Calculations on the (1 1 0) face of CoAgAl2 intermetallic [P4/mmm, #123] (thickness t = 8.1 Å) with DFT (PBEsol) yield a vacuum work function of 4.79 eV.
With DFT (PBEsol), we obtain for the (1 0 0) face of MoSi2-type FeAl2 (thickness t = 5.9 Å) (remark: doubtful) a vacuum work function of 4.24 eV.
Calculations on the (10-10) face of hafnium titanium nitride HfTi2N3 [P-3m1, #164] (thickness t = 5.3 Å) with BLYP yield a vacuum work function of 3.39 eV.
With DFT (PBE), we obtain for the (0 0 1) face of MnFe2Co2 intermetallic [C2/m, #12] (thickness t = 4.5 Å) a vacuum work function of 4.18 eV.
Calculations on the (1 1 0) face of Co2Cu2Al intermetallic [Imm2, #44] (thickness t = 4.1 Å) with rVV10 yield a vacuum work function of 4.90 eV.
Calculations on the (1 0 0) face of Cl1 K2 P1 Pb1 [Cmmm, #65] (thickness t = 9.8 Å) with SCAN (remark: doubtful) yield a vacuum work function of 2.81 eV.
Calculations on the (1 1 0) face of rock-salt InN [Fm-3m, #225] (thickness t = 9.8 Å) with optB86b-vdW yield a vacuum work function of 4.64 eV.
Calculations on the (100) surface of Cu2Sb-type MnAlGe [P4/nmm] (9.6 Å film) with DFT (LDA) yield a vacuum work function of 4.57 eV.
Calculations on a (110) slab of iron nitride FeN (ca. 9 Å thick) with DFT (r2SCAN) yield a vacuum work function of 5.06 eV.
Calculations on a (001) slab of tantalum carbide TaC (t ≈ 11 Å, outermost Ta atoms replaced with Nb) with DFT (PBE) yield a vacuum work function of 3.47 eV.
With DFT (PBE), we obtain for the (0 1 0) face of rubidium ruthenium germanide RbRu2Ge2 [Fddd, #70] (thickness t = 8.0 Å) a vacuum work function of 3.52 eV.
Calculations on the (0 0 1) face of β-SbO2 (thickness t = 3.9 Å) with r2SCAN+rVV10 yield a vacuum work function of 6.25 eV.
With DFT (PBE), we obtain for the (0 0 1) face of Ge2 Mo1 Si4 W2 [C2, #5] (thickness t = 13.4 Å) a vacuum work function of 4.35 eV.
Calculations on a 2D sheet of Ag1 As1 Bi1 Cl1 [R3m, #160] (thickness of 2 layers) with PBE+D3(BJ) (remark: doubtful) yield a vacuum work function of 3.74 eV.
With DFT (LDA), we obtain for the (001) surface of Ba2IrO4 [I4/mmm] (13.1 Å film) a vacuum work function of 2.25 eV.
With DFT (PBEsol), we obtain for the (1 0 1) face of barium iridium phosphide BaIr2P2 [I4/mmm, #139] (thickness t = 3.8 Å) a vacuum work function of 4.56 eV.
With DFT (PBEsol), we obtain for the (10-11) face of ordered Si0.5Sn0.5 [R-3m, #166] (H-terminated 10.7 Å slab) a vacuum work function of 4.02 eV.
Calculations on the (11-20) face of Nb2CP MAX phase (thickness t = 4.9 Å) with DFT (PBEsol) yield a vacuum work function of 4.22 eV.
Calculations on the (0 1 0) face of cobalt platinum silicide CoPtSi2 [Pmc2_1, #26] (thickness t = 17.7 Å) with DFT (PBEsol) yield a vacuum work function of 4.80 eV.
With DFT (PBEsol), we obtain for the (0 0 1) face of Re1 S1 Te1 [F-43m, #216] (thickness t = 5.0 Å) a vacuum work function of 4.80 eV.
With DFT (PBEsol), we obtain for the (0 1 0) face of hafnium platinum silicide HfPtSi [Pnma, #62] (thickness t = 7.7 Å) a vacuum work function of 4.64 eV.
Calculations on a (11-20) slab of aluminum boride AlB2 (t ≈ 8 Å, outermost Al atoms replaced with Mg) with DFT (PBEsol) yield a vacuum work function of 4.30 eV.
As measured, GaAs (zincblende, F-43m) has a work function of 4.7 eV (300 K). With PBEsol+D3, we obtain for the (0001) face of gallium arsenide GaAs [R-3m, #166] (thickness t = 13.3 Å) a vacuum work function of 3.97 eV.
In the lab, Zr (P63/mmc) shows a work function of 4.09 eV. Calculations on the (0001) surface of α-Zr [P63/mmc] (7.7 Å film) with DFT (PBEsol) yield a vacuum work function of 4.35 eV.